Computed values

[r²SCAN with a full core hole] amorphous Ga-Zn oxide (Ga:Zn = 5:1), O atom (neighbours Ga at 1.84 Å (which has 4 O), Ga at 1.88 Å (5 O), Ga at 1.94 Å (4 O)), defect-free, quenched sample 1, 1 eV broadening, energy scale calibrated to ZnO's measured peak (remark: such values missed their lab check; a learned potential made the glass): onset of the O K-edge absorption (where the cross-section reaches 0.25 Mb) = 533.02 eV, centroid of the O K-edge absorption (over 528 to 548 eV) = 538.90 eV, peak energy of the O K-edge absorption (1st of 3 peaks) = 534.6 eV, peak energy of the O K-edge absorption (2nd of 3 peaks) = 536.4 eV, peak energy of the O K-edge absorption (3rd of 3 peaks) = 539.3 eV